DFT results

Hf₄S₂Se₅Te (#156) / r2SCAN+D3(BJ) / energy of formation -1.6 eV per atom